## rutile TiO2, Mn-on-Ti substitution (Mn_Ti), spin state with total moment 3 μB for defect charge 0 and 4 μB for defect charge -1
DD-r2SCAN results
remark: depends on the cell's size; such values missed their lab check
relaxation energy (charge 0, from the geometry of charge -1): 1.07 eV
Huang Rhys factor (charge 0, from the geometry of charge -1): 32
effective phonon energy (charge 0, along the 0/-1 configuration coordinate): 28 meV
relaxation energy (charge -1, from the geometry of charge 0): 1.04 eV
Huang Rhys factor (charge -1, from the geometry of charge 0): 31
effective phonon energy (charge -1, along the 0/-1 configuration coordinate): 28 meV

## w-AlN, vacancy–Si complex (V_N–Si_Al), charge -1, spin 1/2, about Cs symmetry, nucleus: N with 4 Al at 1.86 to 1.93 Å, 3.52 Å from the atom with the most spin, mean of 2 alike
DD-PBE0 on HSE06 geometries results
isotropic ¹⁴N hyperfine coupling a: 26.2 MHz
axial ¹⁴N hyperfine coupling b (A∥ = a + 2b): 2.36 MHz
quadrupole coupling eQVzz/h of ¹⁴N: -0.23 MHz
net spin on the atom (in its Voronoi cell): 0.056 electrons

## gaseous Sc(NH2)(NEtMe)2, name: amidobis(ethylmethylamido)scandium
G0W0@ωB97X-D3(BJ)//ωB97X-D3(BJ) results
remark: not checked against measurements
binding energy of occupied level 19 (counted from the highest, with levels of like energy grouped): 21.2 eV
binding energy of occupied level 20 (counted from the highest, with levels of like energy grouped): 23.7 eV
binding energy of occupied level 21 (counted from the highest, with levels of like energy grouped): 24.9 eV
binding energy of occupied level 22 (counted from the highest, with levels of like energy grouped): 26.7 eV
binding energy of occupied level 23 (counted from the highest, with levels of like energy grouped): 37.5 eV

## IrF6(ads) → IrF5(ads) + F(ads) on Ir(111) at a CO precoverage of 5.8 nm⁻², simulation cell of 1.03 nm² in the surface plane
r2SCAN+rVV10//rev-vdW-DF2 results
remark: the same calculation in rev-vdW-DF2 missed its lab check on clean surfaces' barriers
activation barrier from the adsorbed reactant: 0.12 eV
energy of the transition state relative to the gas-phase reactant: -2.88 eV

## hexagonal GeO2, B-on-Ge substitution (B_Ge), spin state with total moment 1 μB for defect charge 0 and 0 μB for defect charge -1
HISS results
remark: the carrier changes its orbital on the way; one vibration describes it poorly; such barriers missed their lab check, and real ones can be far lower
classical capture barrier from the configuration-coordinate curves (electron capture at charge 0): 1.11 eV
Marcus capture barrier (electron capture at charge 0): 0.56 eV

## Ru2Al3 [I4/mmm, No. 139], vacancy-mediated In diffusion, on the Ru sublattice, in a pair with one Ru vacancy
optB86b-vdW on r2SCAN geometries results
remark: the same calculation in r2SCAN missed its lab check; an upper bound
activation energy of diffusion at a fixed vacancy concentration: 2.88 eV

## polar orthorhombic Hf0.5Zr0.5O2 (space group Pca2_1) with 6.25% of the cations replaced by Al and 6.25% by Ta, (001)-oriented film at -2% epitaxial strain, biaxial, one Hf14Zr14Al2Ta2O64 special quasirandom structure, uniform switching through the Pbcm phase, oxygen ions passing through the cation planes
r2SCAN meta-GGA results
remark: not checked against measurements
switching barrier: 137.9 meV per formula unit
energy of the reversed state relative to the start, with the dopants left in place: 2.6 meV per formula unit
spontaneous polarization (half the charge switched along c): 71.8 μC/cm²

## diffusion of the interstitial B along the Σ11 (113)[1-10] symmetric tilt grain boundary in fluorite NiSi2
r2SCAN meta-GGA results
remark: not checked against measurements; some host atoms leave their sites in the lowest form
segregation energy from the same defect in bulk NiSi2 (negative if bound): -3.28 eV

## monoclinic HfO2, W–S complex (W_Hf–S_O), charge -1, spin 3/2, on the O site with 3 Hf at a mean 2.08 Å, about C1 symmetry, nucleus: W with 5 O at 2.02 to 2.20 Å and 1 S at 2.29 Å, part of the defect and with the most spin
DD-PBE0 on HSE06 geometries results
remark: transition-metal guests' couplings missed their lab check; the orbital term is left out, and may be large; the isotropic part lacks core polarization
axial ¹⁸³W hyperfine coupling b (A∥ = a + 2b): 1.59 MHz

## alpha-Al2O3 [R-3c], C on O's site next to interstitial Cu, charge 0, spin 1/2, about C1 symmetry, nucleus: Al with 5 O at 1.84 to 2.12 Å, 1 C at 1.93 Å and 1 Cu at 2.21 Å, 2.21 Å from the atom with the most spin
PBEsol on HSE06 geometries results
quadrupole coupling eQVzz/h of ²⁷Al: -16.2 MHz
net spin on the atom (in its Voronoi cell): 0.011 electrons

## gas-phase abstraction Ir(acac)(cod) + CH3 → Ir(CH3C(O)CHC(CH2)O)(cod) + CH4, acac: acetylacetonate, cod: 1,5-cyclooctadiene
PW6B95-D3(BJ)//ωB97X-D3(BJ) results
remark: the same calculation in ωB97M-V missed its lab check on activation energies
activation enthalpy at 298 K (from separated reactants, doublet path): 27.9 kJ/mol

## HfN [Fm-3m], free-standing 1.28 nm diameter [110] nanowire, 36 atoms per repeat, as Hf18N18, in a competing spin state with moments of up to 0.24 μB that sum to 0.16 μB
PBEsol on rescaled r2SCAN geometries results
relative energy per 36-atom cell (above its spin state with moments of up to 0.2 μB that sum to 0.1 μB): -0.003 eV